{"formula": "CuAu2Sr", "sg": "R-3m, rhombohedral", "xc": "LDA", "DOS near E_F (about ±0.2 eV) [states/eV per atom]": 0.276, "average electron speed at the Fermi level [10⁵ m/s]": 7.864}
{"formula": "Mn4WNb5", "sg": "P4/mmm, tetragonal", "xc": "SevenNet-0 (machine-learned potential)", "softest optical mode frequency at q = 0 (negative if unstable) [cm⁻¹]": 30.69}
{"formula": "BeHgMgS3", "sg": "P3m1, trigonal", "case": "(11-20) slab, thickness t = 5.8 Å", "xc": "HSE06@PBE", "ionization energy [eV]": 6.51}
{"formula": "tetragonal AgCsCl2", "case": "(100) slab, thickness t = 7.4 Å", "xc": "WC", "E_vac − E_CBM [eV]": 3.00}
{"formula": "Nb2ZrMgO8", "sg": "P2, monoclinic", "case": "vanadium-for-Zr substitution, substitution level 1/4", "xc": "r²SCAN", "energy of substitution [eV]": 3.70}
{"formula": "BaMg11Zn", "sg": "P-1", "case": "neutral Mg vacancy (next to 2 Ba, 9 Mg and 1 Zn), 26-atom cell, from the pure elements", "xc": "MACE-MPA-0 (machine-learned potential)", "formation enthalpy [eV]": 0.82}
{"formula": "Zn2Sn3MgO6", "sg": "Cm, monoclinic", "case": "neutral Sn-site vacancy (site 1 of 3), 24-atom host supercell, chemical potentials taken from the elemental phases", "xc": "HSE06+D3(BJ)", "remark": "doubtful: it includes the strain energy of another functional's geometry", "formation enthalpy [eV]": 5.38}
{"formula": "SnZn5Ca6", "sg": "Immm, orthorhombic", "case": "(100) slab, thickness t = 7.7 Å", "xc": "HSE06", "DOS near E_F (about ±0.2 eV) [states/eV per atom]": 0.596}
{"formula": "Ga3TeSeS", "sg": "Cm, monoclinic", "xc": "rVV10", "formation energy [eV/atom]": -0.52}
{"formula": "Rh8La3Sr", "sg": "R3m, rhombohedral", "xc": "r²SCAN", "DOS near E_F (about ±0.4 eV) [states/eV per atom]": 0.755}
{"formula": "lithium niobate-type zinc metagermanate", "case": "B-for-Ge substitution, substitution level 1/8", "xc": "TM", "net spin magnetic moment per cell [μ_B]": 0.999, "maximum local spin moment [μ_B]": 0.119}
{"formula": "Ni2Ge3O8", "sg": "C2/m, monoclinic", "case": "(110) slab, thickness t = 14.6 Å", "xc": "r2SCAN+rVV10", "ionization energy [eV]": 6.62}